First-principles data

Compound & Space group & System & Functional & Remark & Result \\
\hline
OH-terminated α-cristobalite SiO$_2$(101) bearing 4.9 single Si–OH groups per square nanometer & - & F atom (in F4HOW; bonded to W; one of 4 alike) of the adsorbed product of the step O-WF5* + H2O → O-WF4(OH)* + HF (earlier: WF6 binds at O-H and loses F as HF), surface coverage 0.61 nm⁻² & r2SCAN on r2SCAN+rVV10 geometries & the product may have lower forms & Bader charge on F in the ground state -0.60 e; full span of initial-state F 1s XPS shifts within the set of like atoms (highest − lowest) 0.67 eV \\
TiN(111), with a full layer of O in the places of the next N, and H on one O in three & - & F atom (in C4HF5, which has no bond to the surface; bonded to C; F-C 1.34 Å) of reacted hexafluorobutadiene (split into C4HF5 (with H from the slab, with no bond to the surface) and HF (with H from the slab, with no bond to the surface)), coverage 1.08 per nm² & r2SCAN on r2SCAN+rVV10 geometries & an idealized termination; other products may be lower; a charge-transfer final state, so the main line may lie higher & QTAIM charge of F in the presence of the core hole, including the hole's charge 0.02 e; gain in QTAIM electron population of the adsorbate due to the core hole (exaggerates the charge transfer) 0.46 \\
adsorbate-free W(110) & - & F atom (bonded to 3 W of the surface; one of 2 alike) of reacted NF3 (split into N (on W) and 3 × F (on W)), surface coverage 0.88 nm⁻² & r2SCAN on r2SCAN+rVV10 geometries & other products may be lower & Bader charge on F in the ground state -0.73 e; QTAIM charge of F in the presence of the core hole, including the hole's charge -0.08 e; gain in QTAIM electron population of the adsorbate due to the core hole (exaggerates the charge transfer) 0.41 \\
Ru(0001) slab with an ordered (2×2) overlayer of O adatoms in threefold hcp positions (¼ monolayer) & - & F atom (bonded to C; one of 3 alike) of intact adsorbed CF3COOH, surface coverage 0.99 nm⁻² & r2SCAN on r2SCAN+rVV10 geometries & a charge-transfer final state, so the main line may lie higher & QTAIM charge of F in the presence of the core hole, including the hole's charge 0.04 e; gain in QTAIM electron population of the adsorbate due to the core hole (exaggerates the charge transfer) 0.57 \\
Rh & Fm-3m, No. 225 & F interstitial at the (111) ISF & r2SCAN meta-GGA & - & net atomic charge of F from Bader analysis, lowest-energy site in the fault -0.66 e; d$_{NN}$(F), lowest-energy fault site 1.992 Å; Bader charge of F far from the fault -0.65 e; d$_{NN}$(F) far from the fault 1.992 Å; relaxation volume far from the fault 14.8 Å^3 \\
hydroxylated α-Al$_2$O$_3$(0001) termination with 15.3 μ-OH/nm² & - & F atom (bonded to Br; accepting 2 H bonds from O; one of 3 alike) of intact adsorbed BrF3, surface coverage 0.73 nm⁻² & r2SCAN on r2SCAN+rVV10 geometries & - & Bader charge on F in the ground state -0.59 e; full span of initial-state F 1s XPS shifts within the set of like atoms (highest − lowest) 0.32 eV \\
bare C54-TiSi2(001) & - & F atom (bonded to Si, and to Ti of the surface; one of 2 alike) of intact adsorbed SiF4, coverage 0.64 per nm² & r2SCAN on r2SCAN+rVV10 geometries & the thin slab distorts; the surface is metastable, as it has a lower form; a bond of the surface opens & Bader charge on F in the ground state -0.83 e; QTAIM charge of F in the presence of the core hole, including the hole's charge -0.08 e; gain in QTAIM electron population of the adsorbate due to the core hole (exaggerates the charge transfer) 0.61 \\
fluorinated (001) surface of monoclinic ZrO$_2$ with a bridging F coverage of 7.5 nm⁻² & - & surface F atom (bonded to 2 Zr; 0.6 Å below the surface's top heavy atom; one of 4 alike) & r2SCAN on r2SCAN+rVV10 geometries & - & Bader charge on F in the ground state -0.77 e; QTAIM charge of F in the presence of the core hole, including the hole's charge -0.01 e \\
Si & Fd-3m, No. 227 & (111) cleavage through a layer of interstitial F, 1 F per 4 primitive in-plane unit cells (planar density 1.95 × 10¹⁴ cm⁻²), electrically neutral cell, fracture plane between layers 2.36 Å apart, F inside the crystal before fracture & r2SCAN meta-GGA & - & partial charge on fluorine from Bader analysis -0.97 e; shortest F-Si interatomic distance 1.771 Å; expansion perpendicular to the sheet 0.20 Å \\
clean AlN(10-10) & - & F atom (bonded to Al of the surface) of reacted SiF4 (split into F3Si (on Al and N) and F (on Al)), surface coverage 1.08 nm⁻² & r2SCAN on r2SCAN+rVV10 geometries & other products may be lower & Bader charge on F in the ground state -0.86 e; QTAIM charge of F in the presence of the core hole, including the hole's charge -0.03 e; gain in QTAIM electron population of the adsorbate due to the core hole (exaggerates the charge transfer) 0.15 \\
bare RuAl(110) & - & F atom (bonded to Si, and to Ru of the surface) of intact adsorbed SiF4, coverage 1.00 per nm² & r2SCAN on r2SCAN+rVV10 geometries & partly dissociated, with a bond stretched by over 18%; at best metastable, as a reacted form is lower & Bader charge on F in the ground state -0.82 e; QTAIM charge of F in the presence of the core hole, including the hole's charge -0.07 e; gain in QTAIM electron population of the adsorbate due to the core hole (exaggerates the charge transfer) 0.51 \\
adsorbate-free Al(111) & - & F atom (bonded to Al of the surface) of reacted WF6 (split into F5W (on Al) and F (on Al)), surface coverage 0.91 nm⁻² & r2SCAN on r2SCAN+rVV10 geometries & other products may be lower & Bader charge on F in the ground state -0.88 e; QTAIM charge of F in the presence of the core hole, including the hole's charge -0.07 e; gain in QTAIM electron population of the adsorbate due to the core hole (exaggerates the charge transfer) 0.33 \\